Calculated properties

Calculations on a wolframite-type scandium orthotantalate(010) slab (11.4 Å film) with DFT (PBE) (remark: doubtful: it includes the strain energy of another functional's geometry) yield a surface energy σ of 0.81 J/m². Calculations on a Mg5ZnO6(010) slab (Cmmm) (12.7 Å film) with DFT-LDA (remark: doubtful: it includes the strain energy of another functional's geometry) yield a surface energy σ of 1.30 J/m². Calculations on a PtNiCuAl3(110) slab (P4mm) (4.2 Å film) with SevenNet-l3i5 (machine-learned potential) yield a surface energy σ of 1.12 J/m². Calculations on a BaAg2TiSe4(010) slab (I222) (7.5 Å film) with DFT (PBE) (remark: doubtful: it includes the strain energy of another functional's geometry) yield a surface energy σ of 0.08 J/m². With vdW-DF-cx, we obtain for a Ba2PtAuAs2(11-20) slab (P-6m2) (8.8 Å film) (remark: doubtful: it includes the strain energy of another functional's geometry) a surface energy σ of 0.98 J/m². With DFT (PBE), we obtain for an AlGaAs2(110) slab (P4/mmm) (5.4 Å film) a surface energy σ of 0.28 J/m². Calculations on a FeCoNi2(110) slab (P4mm) (3.5 Å film) with PET-OMat-S (machine-learned potential) yield a surface energy σ of 2.40 J/m². Calculations on an AuPt(110) slab (P4/mmm) (5.9 Å film) with SevenNet-l3i5 (machine-learned potential) yield a surface energy σ of 1.40 J/m². Calculations on a CoAl3(110) slab (P4/mmm) (3.9 Å film) with DFT-LDA (remark: doubtful: it includes the strain energy of another functional's geometry) yield a surface energy σ of 1.87 J/m². Experiment gives Mg (P63/mmc) a mean surface energy of 0.79 J/m². Calculations on the (10-11) surface of Mg (elemental magnesium) (R-3m) (11.0 Å film) with PET-OMAD-S (machine-learned potential) yield a surface energy σ of 0.64 J/m². Experimentally, Al (Fm-3m) has a mean surface energy of 1.08 J/m² (at the melting point). Calculations on a hexagonal close-packed aluminium(10-10) slab (9.8 Å film) with DFT (PBE) yield a surface energy σ of 0.82 J/m². With SevenNet-0 (machine-learned potential), we obtain for a Cd2ZnTe3(100) slab (Imm2) (6.7 Å film) a surface energy σ of 0.19 J/m². Calculations on the (100) surface of MoGeSi (I4mm) (6.6 Å film) with DFT (PBE) yield a surface energy σ of 2.24 J/m². Calculations on a rock-salt scandium(III) nitride(110) slab (15.8 Å film) with DFT (PBEsol) yield a surface energy σ of 2.90 J/m². Calculations on the (11-20) surface of wurtzite InSb (P63mc) (6.8 Å film) with DFT-LDA yield a surface energy σ of 0.49 J/m². With DFT (PBE), we obtain for a MgZnSSe(11-20) slab (P3m1) (8.1 Å film) a surface energy σ of 0.30 J/m². Calculations on an InAlSb2(11-20) slab (R3m) (11.1 Å film) with DFT (PBEsol) yield a surface energy σ of 0.54 J/m². Calculations on the (11-20) surface of TiSiC2 (P3m1) (8.1 Å film) with RPBE (remark: doubtful: it includes the strain energy of another functional's geometry) yield a surface energy σ of 1.66 J/m². Calculations on a NiCuAl3(11-20) slab (P3m1) (6.1 Å film) with DFT (PBEsol) yield a surface energy σ of 1.57 J/m². With LAK, we obtain for the (110) surface of rock-salt CaTe (Fm-3m) (8.9 Å film) (remark: doubtful: it includes the strain energy of another functional's geometry) a surface energy σ of 0.63 J/m². Calculations on a Sr2PH(11-20) slab (P3m1) (8.8 Å film) with PET-OMAD-S (machine-learned potential) yield a surface energy σ of 0.55 J/m². With DFT (PBE), we obtain for a TiNiSi2(100) slab (Pmn2_1) (5.7 Å film) a surface energy σ of 1.41 J/m². With DFT (r2SCAN), we obtain for the (11-20) surface of InGaN2 (R-3m) (7.8 Å film) a surface energy σ of 1.79 J/m². Calculations on the (100) surface of InScO3 (C2/m) (23.0 Å film) with MACE-MPA-0+D3(BJ) (machine-learned potential) yield a surface energy σ of 1.20 J/m².